orthorhombic LaScO3 (Pnma), +4.5% uniaxial strain along [100] by DFT (r2SCAN) → elastic strain energy 15.55 meV/atom, axial stress under uniaxial loading (tensile positive) 8.313 GPa
Al3P2As (Imm2), -1% uniaxial strain along [001] by AM05 → elastic strain energy 0.520 meV/atom, axial stress under uniaxial loading (tensile positive) -0.771 GPa
cubic LaAlO<sub>3</sub> (No. 221), biaxially strained by +2.25% in the (001) plane, cell otherwise fixed by BLYP+D4 → elastic strain energy 14.93 meV/atom, ⟨σ<sub>∥</sub>⟩ (tension positive) 9.157 GPa
RhCo4 (R-3m), +1.5% uniaxial strain along [0001], other dimensions held by PET-OMat-S (machine-learned potential) → elastic strain energy 2.869 meV/atom, axial stress under uniaxial loading (tensile positive) 5.201 GPa
Hf1 N3 Ti1 Zr1 (No. 44), -3% equibiaxial strain in (001) by PET-OMAD-S (machine-learned potential) → elastic strain energy 31.93 meV/atom, ⟨σ<sub>∥</sub>⟩ (tension positive) -16.47 GPa
Cd1 In1 O4 Sc1 (No. 160), uniaxial [0001] strain of +3% by SevenNet-0 (machine-learned potential) → elastic strain energy 6.070 meV/atom, axial stress under uniaxial loading (tensile positive) 4.596 GPa
Mo1 Ta1 W6 (No. 10), -2% equibiaxial strain in (001) by PET-OMAD-S (machine-learned potential) → elastic strain energy 17.37 meV/atom, ⟨σ<sub>∥</sub>⟩ (tension positive) -8.909 GPa
Te2 W1, freestanding sheet, uniaxially strained in-plane by -0.8%, normal to a shortest lattice vector by r²SCAN+rVV10 → elastic strain energy 0.729 meV/atom, uniaxial membrane stress (negative in compression) -0.775 N/m
Ga1 In1 Sb2 (No. 156), uniaxial [11-20] strain of -1.2% by MACE-MPA-0 (machine-learned potential) → elastic strain energy 0.857 meV/atom, axial stress under uniaxial loading (tensile positive) -0.699 GPa
Hf1 Ni2 Sb1 (No. 194), biaxially strained by +3% in the (11-20) plane, cell otherwise fixed by MACE-MPA-0 (machine-learned potential) → elastic strain energy 24.91 meV/atom, ⟨σ<sub>∥</sub>⟩ (tension positive) 7.540 GPa
Cd3 Mg1 O7 Zn3 (No. 8), uniaxial [001] strain of -1.6% by MACE-MPA-0 (machine-learned potential) → elastic strain energy 1.416 meV/atom, axial stress under uniaxial loading (tensile positive) -1.985 GPa
O6 Pb1 Sr1 Ti2 (No. 99), uniaxial [110] strain of +3% by PET-OMAD-S+D3(BJ) (machine-learned potential) → elastic strain energy 8.215 meV/atom, axial stress under uniaxial loading (tensile positive) 7.426 GPa
Mo1 W1 (No. 38), uniaxial [010] strain of +1.5% by EAM (force field) → elastic strain energy 4.147 meV/atom, axial stress under uniaxial loading (tensile positive) 5.544 GPa
Hf1 O4 Si1 (No. 3), uniaxial [010] strain of -1.5% by DFT-PBEsol → elastic strain energy 0.763 meV/atom, axial stress under uniaxial loading (tensile positive) -0.810 GPa
Co3 Fe4 Pt1 (No. 123), +2% equibiaxial strain in (100) by EAM (force field) → elastic strain energy 4.981 meV/atom, ⟨σ<sub>∥</sub>⟩ (tension positive) 3.542 GPa
rock-salt ZnO (Fm-3m), -1% biaxial strain in the (110) plane by rigid-ion Morse (force field) → elastic strain energy 2.247 meV/atom, ⟨σ<sub>∥</sub>⟩ (tension positive) -4.036 GPa
Co1 Ni1 Si2 (No. 25), +3% [001]/[010] shear strain by PET-OMat-S (machine-learned potential) → elastic strain energy 4.061 meV/atom, shear component of the stress tensor 3.811 GPa
T1-phase NaNbO3 (Cmcm), -4.5% biaxial strain in the (001) plane by DFT-PBEsol → elastic strain energy 46.06 meV/atom, ⟨σ<sub>∥</sub>⟩ (tension positive) -14.90 GPa
Co1 Mo1 (No. 166), biaxially strained by +1.5% in the (0001) plane, cell otherwise fixed by EAM (force field) → elastic strain energy 5.263 meV/atom, ⟨σ<sub>∥</sub>⟩ (tension positive) 3.841 GPa
Al1 Ga1 P2 (No. 115), +3% [100] uniaxial strain, lateral dimensions fixed by SevenNet-0 (machine-learned potential) → elastic strain energy 7.100 meV/atom, axial stress under uniaxial loading (tensile positive) 3.637 GPa
Li4 O1 S3 Zr1 (No. 36), uniaxial [100] strain of -0.8% by PET-MAD-S 1.6 (machine-learned potential) → elastic strain energy 0.197 meV/atom, axial stress under uniaxial loading (tensile positive) -0.440 GPa
Ge4 Si3 Sn1 (No. 156), +3.6% equibiaxial strain in (0001) by GFN1-xTB (tight binding) → elastic strain energy 25.35 meV/atom, ⟨σ<sub>∥</sub>⟩ (tension positive) 4.223 GPa
Ba2TiSnO6 (Pmm2), +1.2% biaxial strain in the (100) plane by MACE-MPA-0 (machine-learned potential) → elastic strain energy 2.775 meV/atom, ⟨σ<sub>∥</sub>⟩ (tension positive) 2.562 GPa
S5 Se1 Sn3 (No. 8), +0.75% [100]/[010] shear strain by PBE+D3(BJ) → elastic strain energy 0.078 meV/atom, shear component of the stress tensor 0.150 GPa
B7 Re1 Y3 (No. 63), -1.6% equibiaxial strain in (001) by PET-OMat-S (machine-learned potential) → elastic strain energy 7.174 meV/atom, ⟨σ<sub>∥</sub>⟩ (tension positive) -6.162 GPa
Ca1 Se4 Sr3 (No. 65), -2.4% equibiaxial strain in (001) by PET-OMAD-S+D3(BJ) (machine-learned potential) → elastic strain energy 10.17 meV/atom, ⟨σ<sub>∥</sub>⟩ (tension positive) -2.572 GPa
Ga8P3NAs4 (R3m), +0.75% biaxial strain in the (0001) plane by hybrid DFT (HSE06) (remark: doubtful: it includes the strain energy of another functional's geometry) → elastic strain energy -0.412 meV/atom
Re1 S4 V1, freestanding sheet, -2% in-plane biaxial strain by AM05 → elastic strain energy 11.90 meV/atom, mean in-plane stress (σ<sub>xx</sub> + σ<sub>yy</sub>)/2 (negative in compression) -3.624 N/m
GaAlN2 (P3m1), -2.4% biaxial strain in the (10-10) plane, other dimensions held by PET-MAD-S 1.6 (machine-learned potential) → elastic strain energy 19.02 meV/atom, ⟨σ<sub>∥</sub>⟩ (tension positive) -12.29 GPa
La2 Mg1 O4 (No. 139), uniaxial [110] strain of +2.4% by SevenNet-0 (machine-learned potential) → elastic strain energy 3.524 meV/atom, axial stress under uniaxial loading (tensile positive) 3.382 GPa
In8TeSSe6 (R3m), -2% biaxial strain in the (0001) plane by PET-OMat-S+D3(BJ) (machine-learned potential) → elastic strain energy 5.688 meV/atom, ⟨σ<sub>∥</sub>⟩ (tension positive) -1.580 GPa
Ge1 Sb2 Se4, freestanding sheet, uniaxially strained in-plane by +1%, normal to a shortest lattice vector by DFT (LDA) → elastic strain energy 0.608 meV/atom, uniaxial membrane stress (negative in compression) 0.961 N/m